crystal & space group & system & functional & remark & result \\
\hline
zircon-type ZrSiO4 & - & (Vac_O + H_i) complex, -2 charge state, S = 1/2, symmetry close to C1 & DD-PBE0 on HSE06 geometries & - & net spin on all the H atoms 0.11 electrons; net spin on all the O atoms 0.20 electrons; net spin on all the Si atoms 0.07 electrons; net spin on all the Zr atoms 0.62 electrons \\
barium tin oxide (BaSnO3) & Pm-3m, no. 221 & (110) facet, cubic perovskite structure, 17.5 Å slab, relaxed in the 1×1 cell, a cut that shares one atomic plane's atoms between the two sides, with O outermost on both sides, for the Sn atom 1.26 Å below the outermost atom & DFT-r2SCAN & may depend on the slab's thickness & outward displacement from the bulk site -0.08 Å; lateral displacement from the bulk site 0.05 Å; Bader charge 2.38 e; shortest Sn-O distance 1.941 Å \\
amorphous oxide with a metal composition of In:Ga:Zn = 4:1:1 & - & O atom (bonded to 3 In and 1 Zn; 2.85 Å from the defect) at an O vacancy holding one H (charge -1; as H on metal; the missing O was bonded to 4 In; nearest metals In at 1.9 Å, In at 1.9 Å, In at 2.2 Å, In at 2.7 Å and In at 3.9 Å) & DFT-r2SCAN & not checked against measurements; a learned potential made the glass; it may ionize in a larger cell; metals trap two of the electrons, and in HSE06 such forms are almost never as stable as charge +1; without the cell's charged background, about 0.2 eV higher per unit of positive charge; with the core hole its sign may differ & initial-state O 1s binding-energy shift (relative to its element's mean in the defect-free film) -0.12 eV; initial-state O 1s binding-energy shift (relative to the same atom without the defect) 0.09 eV \\
amorphous ternary oxide containing gallium and zinc in a mole ratio of 2 to 1 & - & O atom (bonded to 2 Ga and 1 Zn; 3.19 Å from the defect) at interstitial H (charge +1; as a hydroxyl; nearest metals Ga at 2.4 Å, Zn at 2.5 Å, Ga at 2.5 Å, Ga at 2.6 Å and Zn at 3.3 Å) & DFT-r2SCAN & not checked against measurements; a learned potential made the glass; without the cell's charged background, about 0.2 eV higher per unit of positive charge; with the core hole its sign may differ & initial-state O 1s binding-energy shift (relative to its element's mean in the defect-free film) 0.45 eV; initial-state O 1s binding-energy shift (relative to the same atom without the defect) 0.10 eV \\
gas-phase dissociative ionization e⁻ + SiCl(NMe2)3 → SiCl(NMe2)2 + NMe2⁺ (rearranged) + 2 e⁻ & - & - & B2GP-PLYP-D3(BJ)//ωB97X-D3(BJ) & not checked against measurements & thermochemical threshold energy at 0 K 9.93 eV \\
interstitial H near the interface of Si3N4 on the polar faces of Al0.25Ga0.75N & - & 0.1 Å into the amorphous Si3N4 from interface 2, the N face, (000-1), of Al0.25Ga0.75N against Si3N4, bonded to 1 N at charge +1, bonded to 1 Si at charge -1 & DFT-HSE06 & one site in one model; one charge is only metastable; the H stays a proton, with its electrons on the stack's own atoms; this method missed its lab check; includes rebonding & vertical level above valence band of Al0.25Ga0.75N (charge 0 to +1) 1.43 eV; relaxation energy after the vertical transition (charge 0 to +1) 3.70 eV; mass-weighted displacement ΔQ between the charge states (+1/0) 10.2 amu^½ Å \\
dissociation of adsorbed CH3CH2OH into adsorbed CH2CH2OH and H on Rh(111) at an EtCp precoverage of 1.9 nm⁻² & - & 1.57 nm² surface supercell & optB88-vdW//rev-vdW-DF2 & the same calculation in rev-vdW-DF2 missed its lab check on clean surfaces' barriers; it binds differently on the clean surface; the clean surface's cell may differ in width & energy of the transition state less that on the clean surface, both relative to the gas 0.25 eV \\
amorphous ternary oxide containing indium and gallium in a mole ratio of 1 to 2 & - & O atom (neighbours Ga at 1.80 Å (which has 4 O), Ga at 1.90 Å (4 O), In at 2.20 Å (5 O); 2.41 Å from the defect) at interstitial H (charge -1; as H on metal; nearest metals Ga at 1.7 Å, In at 1.9 Å, In at 2.4 Å, Ga at 2.9 Å and Ga at 3.4 Å) & DFT-r2SCAN & such values missed their lab check; a learned potential made the glass; usually not the lowest form at this charge & quadrupole coupling C_Q of ¹⁷O 3.38 MHz; field-gradient asymmetry η 0.72 \\
the reaction W(C6H6)2* → W(C6H6)* + C6H6* on W(110) & - & - & optB88-vdW//rev-vdW-DF2 & the same calculation in rev-vdW-DF2 missed its lab check; the path may rise further; only an estimate, as no saddle converged & activation barrier from the adsorbed reactant 0.89 eV; energy of the transition state relative to the gas-phase reactant -0.80 eV \\
monoclinic ZrO2(-111) bearing 4.5 bridging OH per nm² (hydroxylated) & - & reaction O-H* + HfCp(NMe2)3 → O-Hf(C5H5)(NMe2)2* + HNMe2 (first ligand exchange), 1.33 nm² surface cell & r²SCAN+rVV10 & not checked against measurements; includes a rearrangement of the surface & adsorption energy before reaction (negative if bound) -1.57 eV \\
amorphous AlOF & - & ligand transfer F* + Al(C2H5)3 → C2H5* + AlF(C2H5)2, which hands C2H5 to a top Al atom (originally bonded to 4 F and 2 O), surface unit cell of 1.39 nm² & HSE06-D3(BJ)//r²SCAN+rVV10 & r2SCAN+rVV10 missed its lab check on barriers; a higher saddle may lie on the way; a lower path may exist; one site of one small amorphous model; the saddle may be that of another motion; the starting site has a lower form & activation barrier (from the adsorbed state) 1.34 eV; transition-state energy (relative to the separated reactants) -0.07 eV; reverse barrier (from the adsorbed products) 1.35 eV \\
beta-Ga2O3 & - & (N_O + Vac_Ga) complex, 4 O around the Ga site (mean 1.84 Å) and 3 Ga around the O site (mean 1.87 Å), M = 0 μ_B for charge +2, 1 μ_B for charge +1 & DFT-r2SCAN & one charge is never the lowest (negative U); the same atoms are lower as another defect; it has rearranged away from the named sites; the host also self-traps holes; such barriers missed their lab check, and real ones can be far lower & classical capture barrier from the configuration-coordinate curves (hole capture at charge +1) 0.01 eV \\